amorphous In-Ga-Zn oxide (In:Ga:Zn = 4:1:1), Zn atom (bonded to 5 O; 3.50 Å from the defect) at interstitial H (charge +1; as a hydroxyl; nearest metals In at 2.5 Å, In at 2.6 Å, In at 2.6 Å, In at 2.7 Å and Ga at 2.8 Å)
functional: r2SCAN
remark: not checked against measurements; a learned potential made the glass; without the cell's charged background, about 0.2 eV higher per unit of positive charge; with the core hole its sign may differ
initial-state Zn 1s binding-energy shift (relative to its element's mean in the defect-free film): 0.14 eV
initial-state Zn 1s binding-energy shift (relative to the same atom without the defect): 0.11 eV

bare Mo(110), band of the symmetric Mo-C stretch of CH3 bonded to three Mo (mixed with the rock of CH3 bonded to three Mo; one mode per cell) at the reacting site before the step Me* → CH2* + H* (earlier: Me is adsorbed alone), 1.1 nm² cell
functional: PBEsol
remark: not checked against measurements
infrared intensity (per cell, field normal to the surface): 0.0 km/mol

orthorhombic dinickel silicide (space group Pnma, No. 62), bromine interstitial migration, at rest: Br in a Si site, Si expelled, highest 3D-diffusion saddle, Br neighbours 7 Ni, 2 Si, host Si and Ni off lattice sites
functional: r2SCAN
shortest Br-Ni distance: 2.23 Å
shortest Br-Si distance: 2.46 Å
distance of Br from the nearest ideal Si site (a vacated one): 0.57 Å
distance of Br from the nearest vacated Ni site: 2.8 Å

alpha-quartz germania (space group P3$_1$21, No. 152), Au$_\text{i}$
functional: DD-RSH-CAM
remark: a lower state may be missing; this method missed its lab check on levels
emission width at 300 K (electron capture at charge +2): 0.71 eV

first transition state in the aqueous cleavage of the Zr-O bond of ZrF3-OSi(OH)3 (a cluster model of a silicate of Zr) by HF, 3 further explicit waters, etchant at 1 mol/L, a path on which the metal first binds the new group; at this point: Zr-F forms and H transfer
functional: ωB97M-V/SMD//B3LYP-D4
Zr-O Wiberg bond order (bond to the leaving group): 0.70
intrinsic atomic orbital charge on the central Zr: 1.86 e
intrinsic atomic orbital charge on the leaving O: -0.97 e
Zr-F Wiberg bond order (forming bond): 0.08

an O vacancy with added H near the interface of orthorhombic HfO2(100) on amorphous SiO2, 0.3 Å into the orthorhombic HfO2 from interface 1
functional: HSE06
remark: one site in one model
net spin moment (charge state +1): 0.00 μB
length of the H atom's shortest bond, to Hf (charge state +1): 1.998 Å
intrinsic atomic orbital (IAO) charge of the H atom (charge state +1): -0.33 e

hydroxylated m-HfO$_2$(001) slab with 7.6 bridge-bonded OH per nm² of surface, O atom (bonded to H and C; accepting an H bond from O, donating an H bond to O) of intact adsorbed hexafluoroacetylacetone (enol), surface coverage 0.95 nm⁻²
functional: r2SCAN ΔSCF on r2SCAN+rVV10 geometries
remark: not checked against measurements; at best metastable, as a reacted form is lower
core-level O 1s binding-energy shift (relative to O bonded to H and C in gaseous Hhfac): -1.87 eV
initial-state part of the O 1s shift (relative to O bonded to H and C in gaseous Hhfac): -0.89 eV
final-state (screening) part of the O 1s shift (relative to O bonded to H and C in gaseous Hhfac): -0.98 eV

clean (100) surface of MgO, reaction Mg* + 2 HCl(g) + PEt3(g) → Mg vacancy holding 2 H + MgCl2(PEt3)(g) at a top Mg atom (originally bonded to 5 O), periodic surface cell, 1.41 nm² in area
functional: rev-vdW-DF2//r2SCAN+rVV10
remark: not checked against measurements
overall reaction energy per atom removed: -0.13 eV

Ag (space group Fm-3m), free-standing 0.71 nm thick (111) film, 3 atomic layers, with 6.9 H atoms/nm² adsorbed in an ordered layer on the top face
functional: PBEsol on rescaled r2SCAN geometries
density of states at the Fermi level (per atom of the conductor): 0.241 states/(eV atom)

hydroxylated α-Al$_2$O$_3$(0001) slab carrying 15.3 bridging OH groups per square nanometer of surface, C atom (in C12H29N3Ta; bonded to 3 H and C; one of 7 alike) of the adsorbed product of the step O-H* + Ta(NtBu)(NEt2)3 → O-Ta(NtBu)(NEt2)2* + HNEt2, surface coverage 0.73 nm⁻²
functional: PBEsol ΔSCF on r2SCAN+rVV10 geometries
remark: not checked against measurements; the product may have lower forms
core-level C 1s binding-energy shift (relative to C bonded to 3 H and C in gaseous Ta(NtBu)(NEt2)3, C-C 1.53 Å): -1.00 eV

perovskite SrZrO3 with 1 Sc for Zr and 1 interstitial H in 8 formula units, lowest arrangement found, stress-free, space group P1, pseudocubic axes a ≤ b ≤ c
functional: r2SCAN+rVV10
remark: not checked against measurements; includes local shifts around the defects
mean polar displacement of Zr along a: 0.007 Å
mean polar displacement of Zr along b: 0.004 Å
mean polar displacement of Zr along c: 0.020 Å

ordered Hf$_{0.5}$Zr$_{0.5}$O$_2$ (space group Pc, No. 7), N$_\text{O}$-Ta$_\text{Hf}$ complex, polar orthorhombic phase, Hf and Zr in alternate (001) planes, charge +1, spin 1/2, on the O site with 2 Hf and 1 Zr at a mean 2.11 Å, about C1 symmetry, nucleus: O with 2 Hf at 2.03 to 2.16 Å and 1 Zr at 2.15 Å, 2.68 Å from the atom with the most spin
functional: HSE06
remark: this charge is never the stable one
isotropic ¹⁷O hyperfine coupling a: -12.3 MHz
axial ¹⁷O hyperfine coupling b (A∥ = a + 2b): -6.55 MHz
quadrupole coupling eQVzz/h of ¹⁷O: 1.79 MHz
field-gradient asymmetry η: 0.37
net spin on the atom (in its Voronoi cell): 0.037 electrons
net s spin on the atom (in its PAW sphere): 0.002 electrons

pristine (0001) facet of Re, ordered monolayer of the carboxylic acid C13H26O2 (R-COOH → RCOO* + ½ H2, R = dodecyl), 4.36 molecules/nm², 2 per cell
functional: rev-vdW-DF2
remark: this kind of calculation missed its lab check
monolayer thickness (from the uncoated surface's top atom to the molecules', not counting H): 14.4 Å

a-GaZnO (Ga:Zn = 1:1), O atom (bonded to 1 Ga and 2 Zn; 2.98 Å from the defect) at interstitial H (charge -1; as a hydroxyl; nearest metals Zn at 2.2 Å, Zn at 2.3 Å, Zn at 2.4 Å, Zn at 2.5 Å and Zn at 2.8 Å)
functional: r2SCAN
remark: not checked against measurements; a learned potential made the glass; metals trap two of the electrons; includes a lasting rearrangement of the glass; without the cell's charged background, about 0.2 eV higher per unit of positive charge; with the core hole its sign may differ
initial-state O 1s binding-energy shift (relative to its element's mean in the defect-free film): -0.20 eV
initial-state O 1s binding-energy shift (relative to the same atom without the defect): -0.10 eV

α-quartz SiO2 (space group P3221), Zr on Si's site next to a vacancy of O, net spin 1 μB at charge +1 and 0 μB at charge 0
functional: r2SCAN + one-dimensional multiphonon theory with HSE06 coupling
remark: one charge is never the lowest (negative U); such values missed their lab check badly, and real capture can be far faster
direct multiphonon capture cross-section at 300 K (hole capture at charge 0): 8.8e-17 cm²

orthorhombic titanium disilicide (space group Fddd, No. 70), random substitution of titanium by rhodium, 2.9 defects per 100 lattice sites, i.e. 9% of the Ti sublattice
functional: PBEsol
root-mean-square displacement of the atoms from their lattice sites: 0.04 Å
largest principal strain against the perfect crystal at equal volume (in any cell, uncertain by up to 2 points): 0.4 %

uncovered (110) surface of SnO$_2$ with the rutile structure, ordered monolayer of the thiol C7H8S (R-SH → RS* + H*, R = benzyl, H* on a surface anion), 3.11 molecules/nm², 2 per cell
functional: r2SCAN+rVV10 on rev-vdW-DF2 geometries
remark: not checked against measurements; sensitive to the slab's thickness
reaction energy per molecule (from the uncoated surface and the gas, negative if favourable): -2.39 eV

cubic nickel monoaluminide (space group Pm$\bar{3}$m, No. 221), kink in a ledge lying along [1$\bar{1}$1] on the (110) surface plane, kink on the unreconstructed (10 7 $\bar{2}$) vicinal surface (kink–kink distance 11.6 Å, terraces 8.5 Å wide), 0.5 Al atoms in excess of bulk and terrace stoichiometry, mean over Ni with coordination number 12 within 2.98 Å
functional: PBEsol
outward displacement from the bulk site (normal to the vicinal surface): 0.03 Å
mean change in its bond lengths from the bulk: 0.1 %
centre of its occupied d states (relative to the Fermi level): -2.17 eV

Cr/Ti(0001) (single adatom)
functional: PBEsol
remark: the program warned about an electronic state
distance to the nearest Ti atom (at the easiest hop's saddle): 2.42 Å
height above the clean surface's outermost atom (at the easiest hop's saddle): 1.86 Å
magnitude of its Hirshfeld spin moment (at the easiest hop's saddle): 3.54 μB

Cl at the (11$\bar{2}$4)[1$\bar{1}$00] symmetric tilt grain boundary of hcp Ru, solute coverage of one atom per 0.65 nm²
functional: RPBE
remark: only its sign in r2SCAN was checked against measurements
Rice-Wang change in the work of separation per solute atom (negative if embrittling) (solute at its most stable site on either fracture surface): -4.81 eV

intermediate minimum on the potential energy surface for the gas-phase ligand exchange In(CH$_3$)Cl$_2$ + Al(CH$_3$)$_3$ → In(CH$_3$)$_2$Cl + Al(CH$_3$)$_2$Cl, spin singlet, original and newly formed bonds coexisting
functional: ωB97M-V//ωB97X-D3(BJ)
remark: not checked against measurements
enthalpy at 298 K relative to the separated reactants: -96.6 kJ/mol

2H-aluminum nitride, Ni$_\text{i}$, q = +1, 1 unpaired spin, defect density 1e20 cm⁻³, without phonon-carrier scattering
functional: PBEsol (partly with r2SCAN force constants) + T-matrix and Boltzmann transport
remark: the same calculation in r2SCAN missed its lab check on dopants that give free carriers; the defect's scattering is probably a little low; leaves out scattering by the defect's spin or reorientation; sensitive to a small gap between the defect's levels
mean phonon-defect scattering rate (2 THz): 37 ns⁻¹
mean phonon-defect scattering rate (3 THz): 28 ns⁻¹
mean phonon-defect scattering rate (4 THz): 140 ns⁻¹
mean phonon-defect scattering rate (6 THz): 110 ns⁻¹
mean phonon-defect scattering rate (8 THz): 120 ns⁻¹
mean phonon-defect scattering rate (12 THz): 85 ns⁻¹

ZrSi2 (space group Cmcm), He migration by the interstitial mechanism, at the highest saddle for diffusion within the (010) plane, He next to 1 Zr and 2 Si, host Si displaced off the lattice sites
functional: r2SCAN
shortest He-Zr distance: 1.91 Å
shortest He-Si distance: 2.10 Å
distance of He from the nearest ideal Si site (a vacated one): 1.27 Å
length of He's hop: 1.92 Å

initially clean Ir(100) after adsorption of 6.8 O atoms per nm², removal of one surface atom as Ir(g), periodic surface cell, 1.18 nm² in area
functional: rev-vdW-DF2//r2SCAN+rVV10
remark: not checked against measurements; an upper bound
removal energy (at the easiest site found, with any ligands taken from the surface): 8.65 eV